formula, symmetry, method, result
Ag6Si, P4/mmm, DFT (r2SCAN), elastic constant (C11) 128 GPa; elastic constant (C12) 68.4 GPa; elastic constant (C13) 90.5 GPa; elastic constant (C33) 124 GPa; elastic constant (C44) 34.5 GPa; elastic constant (C66) 21.8 GPa
tetragonal CaMnPdAs2, "I-4m2, no. 119", DFT (r2SCAN), volume 19.3 Å³ per atom